DFT results

crystal & space group & method & result & measured \\
\hline
tetragonal ordered ZrGa$_{1.5}$Al$_{1.5}$ & #115 & PET-OMAD-S (machine-learned potential) & G$_{Hill}$ 51.56 GPa; VRH Young's modulus 130.9 GPa; c$_{11}$ 149.0 GPa; c$_{12}$ 66.89 GPa; c$_{13}$ 68.43 GPa; c$_{33}$ 145.9 GPa & - \\
orthorhombic AsGa$_{3}$P$_{2}$ & #44 & GFN1-xTB (tight binding) & G$_{Hill}$ 36.29 GPa; VRH Young's modulus 91.74 GPa; Hill-averaged Poisson ratio 0.264; estimated Vickers hardness (empirical correlation) 5.479 GPa; polycrystalline longitudinal elastic wave velocity v$_{l}$ 5.205 km/s; transverse elastic wave velocity in the polycrystal 2.947 km/s & - \\
rhombohedral calcium mercury silicide Ca$_{2}$Hg$_{3}$Si & #166 & SevenNet-0 (machine-learned potential) & G$_{Hill}$ 9.30 GPa; VRH Young's modulus 26.02 GPa; c$_{11}$ 55.55 GPa; c$_{12}$ 39.07 GPa; c$_{13}$ 34.51 GPa; c$_{33}$ 60.45 GPa & - \\
trigonal O$_{6}$PPbSb & #149 & MACE-MPA-0 (machine-learned potential) & G$_{Hill}$ 51.46 GPa; VRH Young's modulus 133.0 GPa; c$_{11}$ 244.9 GPa; c$_{12}$ 110.1 GPa; c$_{13}$ 47.62 GPa; c$_{33}$ 131.8 GPa & - \\
rhombohedral magnesium zinc selenide Mg$_{6}$ZnSe$_{7}$ & #166 & MACE-MPA-0 (machine-learned potential) & G$_{Hill}$ 37.86 GPa; VRH Young's modulus 94.53 GPa; c$_{11}$ 115.3 GPa; c$_{12}$ 38.41 GPa; c$_{13}$ 34.26 GPa; c$_{33}$ 118.9 GPa & - \\
tetragonal strontium calcium iron oxide SrCaFe$_{2}$O$_{4}$ & #139 & SevenNet-0 (machine-learned potential) & G$_{Hill}$ 43.99 GPa; VRH Young's modulus 113.1 GPa; c$_{11}$ 230.3 GPa; c$_{12}$ 71.95 GPa; c$_{13}$ 25.75 GPa; c$_{33}$ 130.9 GPa & - \\
SrHf2W2S6 & P4/mmm & PET-OMAD-S (machine-learned potential) & G$_{Hill}$ 43.23 GPa; VRH Young's modulus 113.6 GPa; c$_{11}$ 272.5 GPa; c$_{12}$ 36.39 GPa; c$_{13}$ 51.44 GPa; c$_{33}$ 134.7 GPa & - \\
Mg2Cd2ZnHgTe6 & P1 & PET-OMAD-S (machine-learned potential) & G$_{Hill}$ 13.11 GPa; VRH Young's modulus 35.38 GPa; maximum zone-centre phonon frequency ω$_{max}$ of the modelled cell 261.4 cm^-1; ΔE relative to the C2 ordered structure (50% unlike pairs) 0.177 meV per atom; Hill-averaged Poisson ratio 0.350; polycrystalline longitudinal elastic wave velocity v$_{l}$ 3.214 km/s & - \\
α-ClNZr & - & PBE+D3(BJ) & G$_{Hill}$ 31.18 GPa; VRH Young's modulus 75.11 GPa; Hill-averaged Poisson ratio 0.205 & - \\
zinc-blende Sn$_{0.5}$Ge$_{0.5}$ & - & LAK & G$_{Hill}$ 35.06 GPa; VRH Young's modulus 84.37 GPa; c$_{11}$ 81.18 GPa; c$_{12}$ 30.44 GPa; c$_{44}$ 43.55 GPa & - \\
monoclinic ordered MgI$_{0.25}$Br$_{1.75}$ & #8 & PET-OMAD-S (machine-learned potential) & G$_{Hill}$ 17.73 GPa; VRH Young's modulus 43.93 GPa; Hill-averaged Poisson ratio 0.239; polycrystalline longitudinal elastic wave velocity v$_{l}$ 3.570 km/s; transverse elastic wave velocity in the polycrystal 2.091 km/s; Debye temperature from elastic constants 230.9 K & - \\
Au2PtSnO4 & P-3m1 & MACE-MPA-0 (machine-learned potential) & G$_{Hill}$ 16.29 GPa; VRH Young's modulus 46.45 GPa; c$_{11}$ 119.4 GPa; c$_{12}$ 90.86 GPa; c$_{13}$ 88.60 GPa; c$_{33}$ 176.0 GPa & - \\
orthorhombic ZrAlPb$_{2}$ intermetallic & #51 & PET-OMat-S (machine-learned potential) & G$_{Hill}$ 10.16 GPa; VRH Young's modulus 28.68 GPa; maximum zone-centre phonon frequency ω$_{max}$ of the modelled cell 194.5 cm^-1; Hill-averaged Poisson ratio 0.411; polycrystalline longitudinal elastic wave velocity v$_{l}$ 2.747 km/s; transverse elastic wave velocity in the polycrystal 1.067 km/s & - \\
α-GeSe & - & rVV10 & G$_{Hill}$ 15.03 GPa; VRH Young's modulus 38.40 GPa; Hill-averaged Poisson ratio 0.278 & - \\
rhombohedral C$_{4}$Hf$_{4}$NZr & #160 & MACE-MPA-0 (machine-learned potential) & G$_{Hill}$ 194.1 GPa; VRH Young's modulus 473.0 GPa; c$_{11}$ 541.3 GPa; c$_{12}$ 152.8 GPa; c$_{13}$ 152.9 GPa; c$_{33}$ 518.6 GPa & - \\
tetragonal N$_{2}$OTi$_{2}$ & #139 & SevenNet-l3i5 (machine-learned potential) & G$_{Hill}$ 30.27 GPa; VRH Young's modulus 85.99 GPa; Hill-averaged Poisson ratio 0.420; polycrystalline longitudinal elastic wave velocity v$_{l}$ 8.265 km/s; transverse elastic wave velocity in the polycrystal 3.063 km/s; Debye temperature from elastic constants 425.6 K & - \\
orthorhombic lanthanum scandium nitride LaSc$_{3}$N$_{4}$ & #65 & PET-OMAD-S (machine-learned potential) & G$_{Hill}$ 100.5 GPa; VRH Young's modulus 251.3 GPa; Hill-averaged Poisson ratio 0.251; polycrystalline longitudinal elastic wave velocity v$_{l}$ 7.539 km/s; transverse elastic wave velocity in the polycrystal 4.349 km/s; Debye temperature from elastic constants 613.2 K & - \\
tetragonal zirconium sulfide ZrS$_{2}$ & #122 & MACE-MPA-0 (machine-learned potential) & G$_{Hill}$ 7.98 GPa; VRH Young's modulus 19.95 GPa; c$_{11}$ 22.88 GPa; c$_{12}$ 1.48 GPa; c$_{13}$ 12.41 GPa; c$_{33}$ 32.00 GPa & - \\
wurtzite ZnO & P63mc & LDA & G$_{Hill}$ 40.30 GPa; VRH Young's modulus 111.4 GPa; c$_{11}$ 214.3 GPa; c$_{12}$ 135.9 GPa; c$_{13}$ 122.3 GPa & shear modulus = 45.6 GPa (ceramic, pore-free), Young's modulus = 123.6 GPa (single crystal, 298 K), C11 = 206 GPa (wurtzite, 298 K), C12 = 121.1 GPa (zincite, single crystal, 298 K), C13 = 106.1 GPa (hexagonal) \\
orthorhombic Na$_{9}$Pb$_{4}$ intermetallic & #63 & PET-OMat-S (machine-learned potential) & G$_{Hill}$ 6.89 GPa; VRH Young's modulus 18.01 GPa; Hill-averaged Poisson ratio 0.307; polycrystalline longitudinal elastic wave velocity v$_{l}$ 2.390 km/s; transverse elastic wave velocity in the polycrystal 1.261 km/s; Debye temperature from elastic constants 134.3 K & - \\
monoclinic ordered ZrGe$_{0.25}$Si$_{1.75}$ & #5 & PET-OMat-S (machine-learned potential) & G$_{Hill}$ 80.65 GPa; VRH Young's modulus 196.8 GPa & - \\
tetragonal As$_{2}$Sb$_{2}$Zn$_{4}$Zr & #123 & MACE-MPA-0 (machine-learned potential) & G$_{Hill}$ 17.93 GPa; VRH Young's modulus 48.90 GPa; c$_{11}$ 78.93 GPa; c$_{12}$ 36.03 GPa; c$_{13}$ 54.30 GPa; c$_{33}$ 113.4 GPa & - \\
hexagonal AlAsBN & #187 & PBE+D3 & G$_{Hill}$ 42.88 GPa; VRH Young's modulus 107.1 GPa; c$_{11}$ 375.9 GPa; c$_{12}$ 132.9 GPa; c$_{13}$ 3.59 GPa & - \\
ZrSiC2 & P63mc & PET-OMat-S (machine-learned potential) & G$_{Hill}$ 55.22 GPa; VRH Young's modulus 148.7 GPa; c$_{11}$ 261.6 GPa; c$_{12}$ 98.86 GPa; c$_{13}$ 123.2 GPa; c$_{33}$ 242.4 GPa & - \\